Computed values

## splitting of Co(CH2CCH2)(CO)3* into co-products Co(CO)3* and CH2CCH2* on the (0001) face of cobalt
RPBE//rev-vdW-DF2 results
remark: this method puts whole depositions too far uphill; a ligand is bound by another atom than usual; the program warned about an electronic state
ΔrE for separately adsorbed species: -0.33 eV

## Ni/Si-terminated NiSi(111): SiClOC(CH3)(CHC(CH3)(O))* -> acac* + SiCl*, acac: acetylacetonate
RPBE//rev-vdW-DF2 results
remark: not checked against measurements
ΔrE for separately adsorbed species: -0.69 eV

## clean W(110), reaction MoOCl4 → MoOCl3* + Cl* at a full inhibitor layer of acetylacetone (enol) (bound by Hacac → C5H7O2* + ½ H2; 2.7 per nm²), less one molecule per cell,, cell footprint 1.48 nm²
r²SCAN+rVV10 results
remark: not checked against measurements; other bonds change too
ΔEr for forming the adsorbed products from the non-interacting reactants: -6.28 eV

## splitting of CHCCHC* into co-products CCHC* and CH* on the (111) face of iridium
r²SCAN+rVV10//rev-vdW-DF2 results
remark: not checked against measurements
ΔrE for separately adsorbed species: -0.08 eV

## CCHCH2CHCCH2CH2CHO + O → CCHCH2CCCH2CH2CHO + OH reaction with all species adsorbed on Ru(0001)
r²SCAN+rVV10//rev-vdW-DF2 results
remark: not checked against measurements
ΔrE for separately adsorbed species: 0.02 eV

## surface reaction of acac ligands with adsorbed CH3OH to adsorbed Hacac and CH3O on Mo(321), Hacac: acetylacetone (enol), acac: acetylacetonate
r²SCAN+rVV10//rev-vdW-DF2 results
remark: not checked against measurements
ΔrE for separately adsorbed species: -0.50 eV

## reaction Ti(CH3CH(CH3)O)3N* → Ti(CH3CH(CH3)O)2N* + CH3CH(CH3)O* on N/Ti-terminated TiN(100)
optB88-vdW//rev-vdW-DF2 results
remark: this method puts whole depositions too far uphill
ΔrE for separately adsorbed species: 0.73 eV

## clean Si(001)-2x1 with its in-plane lattice constant changed by −1.5%, reaction C (second layer) + Si (top layer) → C (top layer) + Si (second layer) (direct exchange between the top two layers; the two bonded atoms swap places directly, with no adatom or vacancy to help), cell cross-section 2.29 nm² parallel to the surface
HSE06-D3(BJ)//r²SCAN+rVV10 results
remark: not checked against measurements; a bare dimer is flat rather than buckled in some state
reaction energy ΔE: -0.27 eV
E_rxn to the product, at the best site located: -0.48 eV

## elementary step NbI5* + SiCl3* → NbI4* + SiCl3I* on Si-terminated NbSi2(10-12)
RPBE//rev-vdW-DF2 results
remark: this method puts whole depositions too far uphill; the surface itself rearranges
ΔrE for separately adsorbed species: -0.29 eV

## the reaction cyclo[CH2CH2CH2CHCHCH]* → chd* + H* on Si-terminated tetragonal WSi2(112), chd: 1,3-cyclohexadiene
RPBE//rev-vdW-DF2 results
remark: not checked against measurements
ΔrE for separately adsorbed species: -0.29 eV

## splitting of CH3N(C)CH2CN(CH)CH3* into co-products CH3N(C)CH2C* and CH3NCH* on the (111) face of nickel
RPBE//rev-vdW-DF2 results
remark: not checked against measurements
ΔrE for separately adsorbed species: -0.89 eV

## Mo(NH2)I_ads + H_ads → Mo(NH2)_ads + HI_ads on Mo2N(001) (β phase, Mo/N-terminated)
r²SCAN+rVV10//rev-vdW-DF2 results
remark: this method puts whole depositions too far uphill; the program warned about an electronic state
ΔrE for separately adsorbed species: 2.63 eV

## amorphous Si3N4 surface with 4.3 NH2 nm⁻² and 4.3 NH nm⁻², reaction N-H* + HfCp2Me2 → N-Hf(C5H5)2Me* + CH4 (HfCp2Me2 = bis(cyclopentadienyl)dimethylhafnium) at a full inhibitor layer of acetic acid (bound by AcOH + NH2* → C2H3O2* + NH3; 4.3 per nm²), cell footprint 1.16 nm²
ωB97M-V//r²SCAN+rVV10 results
remark: not checked against measurements; its edge-sharing tetrahedra may be unusually reactive; one patch of a glass that a learned potential made; the slab has a lower form
ΔEr for forming the adsorbed products from the non-interacting reactants: 0.45 eV
reaction energy to the fully separated products, referenced to the separated reactants: -0.73 eV

## amorphous HfO2 film surface with an areal OH density of 6.7/nm², reaction [C6H13S]* + HfCl4 → Cl* + [C6H13S]HfCl3 at a full inhibitor layer of hexanethiol (bound by HexSH + OH* → C6H13S* + H2O; 4.2 per nm²), less one molecule per cell,, cell footprint 1.19 nm²
ωB97M-V//r²SCAN+rVV10 results
remark: not checked against measurements; one patch of a glass that a learned potential made; the separated products may be too high
reaction energy to the fully separated products, referenced to the separated reactants: 0.33 eV

## amorphous Al2O3 film surface with an areal OH density of 7.2/nm², reaction O-[C4H12NSi]* + MoOCl4 → O-MoCl4(O[C4H12NSi])* at a full inhibitor layer of bis(dimethylamino)dimethylsilane (bound by SiMe2(NMe2)2 + H* → SiC4H12N* + C2H7N; 1.8 per nm²), cell footprint 1.11 nm²
r²SCAN+rVV10 results
remark: not checked against measurements; one patch of a glass that a learned potential made; the slab has a lower form
ΔEr for forming the adsorbed products from the non-interacting reactants: -0.81 eV

## amorphous SiO2 film surface with an areal OH density of 4.1/nm², reaction BuSH → SBu* + H* (by S-H scission, opening one of the surface's Si-O bonds; BuSH = butanethiol), cell footprint 1.45 nm²
rev-vdW-DF2//r²SCAN+rVV10 results
remark: not checked against measurements; one patch of a glass that a learned potential made; the slab has a lower form
ΔEr for forming the adsorbed products from the non-interacting reactants: -0.24 eV

## otherwise Cl-covered Si(001)-2×1, reaction SiCl2(g) → SiCl2* (addition to dangling bonds; the Si atom bridges the two sites) at the two atoms of one dimer (bare Si and bare Si), 2.36 nm² cell
r²SCAN+rVV10 results
remark: not checked against measurements
reaction energy relative to the separated reactants: -2.63 eV

## BH2N(C(CH3)(NCH3))(CH3)* → Me-amd* + BH2* on the Cu(111) surface, Me-amd: N,N'-dimethylacetamidinate
optB88-vdW//rev-vdW-DF2 results
remark: not checked against measurements
ΔrE for separately adsorbed species: 1.08 eV

## the reaction cyclo[CH2CH2CH2CHCH]* → cyclo[CH2CH2CHCHCH]* + H* on Rh(211)
optB88-vdW//rev-vdW-DF2 results
remark: not checked against measurements
ΔrE for separately adsorbed species: -0.34 eV

## reaction Ti(Cp)* → Ti(cyclo[CCHCHCHCH])* + H* on Si-terminated C54-TiSi2(111)
optB88-vdW//rev-vdW-DF2 results
remark: this method puts whole depositions too far uphill
ΔrE for separately adsorbed species: 0.61 eV

## loss of one Cl atom from adsorbed Al(CH3)3Cl to the Al/Rh-terminated RhAl(110) surface, leaving Al(CH3)3* and Cl*
RPBE//rev-vdW-DF2 results
remark: this method puts whole depositions too far uphill; a pose with a barely broken bond is lower
ΔrE for separately adsorbed species: -0.56 eV

## reaction iPr-amd* → CH3CH(CH3)NC(CH3)NC(CH3)CH3* + H* on Co/Si-terminated CoSi(100), iPr-amd: N,N'-diisopropylacetamidinate
r²SCAN+rVV10//rev-vdW-DF2 results
remark: not checked against measurements; the slab's lower magnetic state isn't used
ΔrE for separately adsorbed species: 0.26 eV

## Al(CH3CH(CH2)CH3)3Cl* → Al(CH3CH(CH2)CH3)3* + Cl* on the Al-terminated γ-TiAl(110) surface
r²SCAN+rVV10//rev-vdW-DF2 results
remark: this method puts whole depositions too far uphill; the slab's lower magnetic state isn't used
ΔrE for separately adsorbed species: 0.10 eV

## Y2Si2O7 glass, reaction Y-O + HF → Y-F + H-O of one molecule with one Y-O bond, one representative bond of length 2.19 Å between the attacked Y (bound to 7 O) and the departing O (bound to 1 Si and 2 Y, at 97° and 123° to the bond)
r²SCAN+rVV10 results
remark: this method missed its lab check on reaction energies; a learned potential made the glass; other bonds change too; the search is unsure in glasses with a metal; the molecule falls apart with no barrier; the attacked bond doesn't fully break
reaction energy ΔE referenced to the isolated molecule and the bare glass, negative if favorable: -0.61 eV